Computed values

With HSE06 with spin–orbit coupling, we obtain for holes in In2La2BaS7 [Pbam] a S at carrier concentration 1e+18 cm⁻³ and T = 300 K of 475 uV/K, a S at carrier concentration 1e+19 cm⁻³ and T = 300 K of 282 uV/K, a S at carrier concentration 1e+20 cm⁻³ and T = 300 K of 129 uV/K and a S at carrier concentration 1e+21 cm⁻³ and T = 300 K of 100 uV/K.
With r2SCAN with spin–orbit coupling, we obtain for holes in PtSiS [Pca21] a largest ratio of power factor to scattering time at 300 K of 23 ×10¹⁰ W/(m K² s), a largest ratio of power factor to scattering time at 600 K of 56 ×10¹⁰ W/(m K² s) and a largest ratio of power factor to scattering time at 900 K of 84 ×10¹⁰ W/(m K² s).